Computed values

We ran DFT (LDA) on Be and Ge co-doped wurtzite GaN (4.17% and 4.17% of cation sites, respectively) (stress-free, one quasi-random Ga44Be2Ge2N48 cell, single domain) (remark: the same calculation in r2SCAN+rVV10 missed its lab check) and found that its piezoelectric tensor component d33 is 2.6 pm/V, its piezoelectric tensor component d31 is -1.4 pm/V, its piezoelectric tensor component d15 is -3.1 pm/V and its d33,f (clamped film, along c) is 1.89 pm/V. When ferroelectric orthorhombic ZrO2 (space group Pca21) with 1.56% of the anion sites occupied by N and 1.56% by Cl (stress-free, Zr32O62NCl cell, single domain, axis 1 the long one and 3 along the polarization as counted from fluorite) is calculated with DFT (LDA) (remark: not checked against measurements), the piezoelectric tensor component d33 is -3.4 pm/V, the piezoelectric tensor component d31 is -0.8 pm/V, the piezoelectric tensor component d32 is -2.9 pm/V, the piezoelectric tensor component d15 is -2.2 pm/V, the piezoelectric tensor component d24 is 8.9 pm/V and the d33,f (clamped film, along c) is -4.73 pm/V. We ran DFT (LDA) on Li and Ta co-doped wurtzite GaN (4.17% and 4.17% of cation sites, respectively) (stress-free, one quasi-random Ga44Li2Ta2N48 cell, single domain) (remark: the same calculation in r2SCAN+rVV10 missed its lab check) and found that its piezoelectric tensor component d33 is 3.4 pm/V, its piezoelectric tensor component d31 is -1.7 pm/V, its piezoelectric tensor component d15 is -3.4 pm/V and its d33,f (clamped film, along c) is 2.50 pm/V. When wurtzite GaN with Be on 4.17% of the cation sites and Zr on 4.17% of the cation sites (stress-free, one quasi-random Ga44Be2Zr2N48 cell, single domain) is calculated with r2SCAN+rVV10 (remark: this method missed its lab check), the piezoelectric tensor component d33 is 3.2 pm/V, the piezoelectric tensor component d31 is -1.6 pm/V, the piezoelectric tensor component d15 is -3.2 pm/V and the d33,f (clamped film, along c) is 2.30 pm/V. We ran hybrid DFT (HSE06) on polar Pca2₁ ZrO2 containing Tb on 18.8% of cation sites together with compensating O-site vacancies on 4.69% of O sites (stress-free, one quasi-random Zr26Tb6O61 cell, single domain, axis 1 the long one and 3 along the polarization as counted from fluorite) (remark: not checked against measurements; the polar phase is strongly distorted; a more distorted form of the stress-free polar phase is lower) and found that its piezoelectric tensor component d33 is -0.1 pm/V, its piezoelectric tensor component d31 is 1.0 pm/V, its piezoelectric tensor component d32 is -1.3 pm/V, its piezoelectric tensor component d15 is 2.9 pm/V, its piezoelectric tensor component d24 is 11.4 pm/V and its d33,f (clamped film, along c) is -0.30 pm/V. We ran r2SCAN+rVV10 on polar o-HfO2 (Pca21) with 12.5% La on the cation sublattice, 3.12% compensating vacancies on the O sublattice and sequential dopant filling of neighboring cation planes normal to the a axis (stress-free, Hf28La4O62 cell, single domain, axis 1 the long one and 3 along the polarization as counted from fluorite) (remark: not checked against measurements) and found that its piezoelectric tensor component d33 is -1.0 pm/V, its piezoelectric tensor component d31 is -0.8 pm/V, its piezoelectric tensor component d32 is -1.4 pm/V, its piezoelectric tensor component d15 is 0.2 pm/V, its piezoelectric tensor component d24 is 10.4 pm/V and its d33,f (clamped film, along c) is -1.73 pm/V. We ran DFT (PBEsol) on polar Pca2₁ HfO2 containing Na on 6.25% of cation sites together with compensating O-site vacancies on 4.69% of O sites (stress-free, one quasi-random Hf30Na2O61 cell, single domain, axis 1 the long one and 3 along the polarization as counted from fluorite) (remark: not checked against measurements; functionals disagree widely) and found that its piezoelectric tensor component d33 is 0.3 pm/V and its d33,f (clamped film, along c) is -0.04 pm/V. We ran DFT (PBEsol) on polar o-Hf0.5Zr0.5O2 co-doped on the cation sublattice with Zn (6.25%) and W (6.25%) (stress-free, one quasi-random Hf14Zr14Zn2W2O64 cell, single domain, axis 1 the long one and 3 along the polarization as counted from fluorite) (remark: not checked against measurements) and found that its piezoelectric tensor component d33 is -2.1 pm/V, its piezoelectric tensor component d31 is -5.0 pm/V, its piezoelectric tensor component d32 is -2.0 pm/V, its piezoelectric tensor component d15 is -3.8 pm/V, its piezoelectric tensor component d24 is 9.3 pm/V and its d33,f (clamped film, along c) is -4.16 pm/V. When Y,Cl-codoped polar orthorhombic Hf0.5Zr0.5O2 (Pca2₁) with Y on 6.25% of cation sites and Cl on 3.12% of anion sites (stress-free, one quasi-random Hf15Zr15Y2O62Cl2 cell, single domain, axis 1 the long one and 3 along the polarization as counted from fluorite) is calculated with DFT (r2SCAN) (remark: not checked against measurements), the piezoelectric tensor component d33 is -2.3 pm/V, the piezoelectric tensor component d31 is -4.1 pm/V, the piezoelectric tensor component d32 is -2.8 pm/V, the piezoelectric tensor component d15 is -3.7 pm/V, the piezoelectric tensor component d24 is 6.7 pm/V and the d33,f (clamped film, along c) is -4.26 pm/V. When polar orthorhombic (Pca21) ZrO2 with Zn on 6.25% of the cation sites and Mo on 6.25% of the cation sites (stress-free, one quasi-random Zr28Zn2Mo2O64 cell, single domain, axis 1 the long one and 3 along the polarization as counted from fluorite) is calculated with DFT (LDA) (remark: not checked against measurements), the piezoelectric tensor component d33 is -3.4 pm/V, the piezoelectric tensor component d31 is -2.9 pm/V, the piezoelectric tensor component d32 is -3.0 pm/V, the piezoelectric tensor component d15 is -2.5 pm/V, the piezoelectric tensor component d24 is 11.3 pm/V and the d33,f (clamped film, along c) is -5.30 pm/V. We ran r2SCAN+rVV10 on Y–Si co-doped polar o-phase ZrO2 (Pca2_1) with Y on 12.5% and Si on 6.25% of cation sites, compensated by vacancies on 3.12% of O sites (stress-free, one quasi-random Zr26Y4Si2O62 cell, single domain, axis 1 the long one and 3 along the polarization as counted from fluorite) (remark: not checked against measurements) and found that its piezoelectric tensor component d33 is -2.3 pm/V, its piezoelectric tensor component d31 is 4.6 pm/V, its piezoelectric tensor component d32 is -3.0 pm/V, its piezoelectric tensor component d15 is 3.2 pm/V, its piezoelectric tensor component d24 is 16.0 pm/V and its d33,f (clamped film, along c) is -1.96 pm/V. We ran r2SCAN+rVV10 on polar orthorhombic (Pca21) HfO2 with Y on 12.5% of the cation sites and W on 6.25% of the cation sites (stress-free, one quasi-random Hf26Y4W2O64 cell, single domain, axis 1 the long one and 3 along the polarization as counted from fluorite) (remark: not checked against measurements) and found that its piezoelectric tensor component d33 is -2.7 pm/V, its piezoelectric tensor component d31 is -4.6 pm/V, its piezoelectric tensor component d32 is -1.9 pm/V, its piezoelectric tensor component d15 is -3.6 pm/V, its piezoelectric tensor component d24 is 6.7 pm/V and its d33,f (clamped film, along c) is -4.52 pm/V.